First-principles data

Within LDA on r²SCAN+rVV10 geometries, a free-standing (101) film of 8 cation layers cut from polar orthorhombic (Pca21) Hf0.5Zr0.5O2 (polar axis c, Hf and Zr in alternate planes, at -3% biaxial strain, bare, faces named by its polarization as cut) (remark: not checked against measurements; the film left that phase as it relaxed, and what it became depends on the search) is found to have an excess energy per surface area (mean of both faces, relative to the equally strained crystal) of 2.133 J/m², an energy relative to the bulk monoclinic (P21/c) phase without strain of 654.3 meV per cation and a vacuum level at the polarization's positive face minus that at its negative face of -0.17 eV.
Within LDA on r²SCAN+rVV10 geometries, an unsupported 8-cation-layer (101) slab cleaved from ferroelectric o-HfO$_2$ (Pca21) (c as the polar axis, biaxial strain of +3%, no adsorbates) (remark: not checked against measurements; includes the effect of the field from its faces' net charge; it may have no barrier to the lower form; only metastable) is found to have an excess energy per surface area (mean of both faces, relative to the equally strained crystal) of 1.919 J/m² and an energy relative to the bulk monoclinic (P21/c) phase without strain of 727.0 meV per cation.
Within one-shot HSE06 on r²SCAN+rVV10 orbitals and geometries, a free-standing (001) film of 6 cation layers cut from polar orthorhombic (Pca21) ZrO2 (polar axis c, with 1 HCl taken up on each face per 27 Å² cell, faces named by its polarization as cut) (remark: not checked against measurements; the film left that phase as it relaxed, and what it became depends on the search) is found to have an excess energy per surface area (mean of both faces, relative to the crystal and free HCl at 0 K) of 0.541 J/m² and an energy relative to the bulk monoclinic (P21/c) phase and free HCl at 0 K of 212.7 meV per cation.